First-principles data

compound	symmetry	case	functional	remark	result
electron-attachment-induced fragmentation of vapor-phase IO2 into IO⁻ and neutral O	-	-	CCSD(T)//ωB97X-D3(BJ)	not checked against measurements	thermodynamic energy threshold E_thr at 0 K 0.16 eV
gaseous RuMe(CO)	-	name: carbonyl(methyl)ruthenium	B2GP-PLYP-D3(BJ)//ωB97X-D3(BJ)	not checked against measurements	IE_v 7.75 eV; ionization energy (adiabatic) 7.64 eV; EA (vertical) 1.29 eV
gas-phase reaction CH3C(CH3)O → CH3C(CH2)O + H	-	-	a collision-limit estimate on CCSD(T)//PBE0-D3(BJ) with Lindemann falloff	not checked against measurements	log10 of an upper bound on the rate constant in s⁻¹ at 300 °C, in 100 Pa of N2 -19.8
wurtzite GaN in which Zn replaces 2.08% of the cations and O replaces 2.08% of the anions	-	no applied stress, one SQS realization with cell contents Ga47ZnN47O	r²SCAN+rVV10	-	mass density 6.138 g/cm³; effective frequency of polar phonons polarized perpendicular to c 551 1/cm; effective polar optical phonon frequency parallel to the c axis 528 1/cm
rearranged form of amorphous Si3N4 with F and NH	-	one impact of a neutral 25 eV Ar atom, incident along the normal, on a line that passes 0.33 Å from H 1.0 Å below the top and 0.78 Å from N 1.8 Å below the top, slab at 0 K	r²SCAN molecular dynamics	the total energy wasn't well conserved; one trajectory, not a mean; a learned potential made the glass	final kinetic energy of the remaining atoms after 333 fs 6.83 eV; end-of-run PE gain (after 333 fs) 6.01 eV; cumulative energy removed by heat-bath damping at the end of the run (t = 333 fs) 11.84 eV
nitrogen-on-oxygen substitutional defect in In2O3 (amorphous)	-	-	HSE06 (relaxed in HSE06)	a learned potential made the glass; not checked against measurements, and a related check on crystals missed	standard deviation over sites of the effective correlation energy U 0.67 eV
elementary step Al(CH3)Br* + * → AlBr* + CH3* on Mo(321)	-	-	RPBE//rev-vdW-DF2	this method puts whole depositions too far uphill	energy change of the surface reaction, each species adsorbed on its own -0.94 eV
IGZO	P2/m	V_O–H_i center, cation-ordered structure, O site coordinated by 3 In + 1 Zn, average distance 2.12 Å, total magnetic moment 1 μB for q = +2 and 0 μB for q = +1, metastable configuration for q = +1	r²SCAN	one charge is never the lowest (negative U); the pair isn't bound at some charges; one vibration describes it poorly; such values missed their lab check	mean number of phonons emitted (Huang–Rhys factor) on relaxing in charge state +2 from the charge +1 geometry 51; effective phonon energy at charge +2, +2/+1 configuration coordinate 19 meV; mean number of phonons emitted (Huang–Rhys factor) on relaxing in charge state +1 from the charge +2 geometry 32; effective phonon energy at charge +1, +2/+1 configuration coordinate 18 meV
amorphous In-Ga-Zn oxide (In:Ga:Zn = 5:1:3)	-	O atom (of those within 4 Å) whose 1s level changes most at an O vacancy (charge 0)	r²SCAN with half a core hole	such values missed their lab check; a learned potential made the glass; some sites may ionize in a larger cell; some sites aren't minima in HSE06	O K-edge XANES centroid energy (max. of 15 sites, range 528–548 eV, broadening 1 eV, calibrated to the expt. ZnO peak) 539.18 eV; 1-standard-deviation spread in the center of gravity of the O K-edge absorption spectrum over 15 sites 0.34 eV; mean change in the oxygen K-edge X-ray absorption onset energy of the same atom on introducing the defect (15 sites) -0.43 eV; shift of the O K-edge absorption threshold with respect to the same atom in the absence of the defect, minimum across 15 sites -1.55 eV; ΔE_onset (O K-edge XAS, same atom with defect minus without, max over 15 sites) 0.23 eV; site-to-site variation in the shift of the oxygen K-edge onset (1σ, 15 sites) 0.42 eV
clean anatase TiO2(101) surface	-	ordered monolayer of the phosphonic acid C2H7O3P (R-PO(OH)2 → RPO3H* + H*, R = ethyl, H* on a surface anion)	BEEF-vdW on rev-vdW-DF2 geometries	not checked against measurements; a small difference, which magnifies errors	reaction energy ΔEr per molecule inserted into the monolayer (from 2.58 to 3.45 molecules/nm², negative if downhill) -1.9 eV
Al(CH3CH(CH2)CH3)I2 on the Al-terminated Al3Ti(110) surface	-	-	optB88-vdW//rev-vdW-DF2	the same calculation in rev-vdW-DF2 missed its lab check; an adsorbate has partly split; some starts fell apart, so it may be short-lived	ΔE_ads (negative for stable adsorption) -2.17 eV; formation energy relative to Al(s), CH4(g), HI(g) and H2(g) -1.79 eV
elementary step AlH2(CH3)* → AlH(CH3)* + H* at the Al/Ir-terminated (110) surface of IrAl	-	-	RPBE//rev-vdW-DF2	this method puts whole depositions too far uphill; a bond is so stretched that an adsorbate may be little more than its pieces	energy change of the surface reaction, each species adsorbed on its own -0.21 eV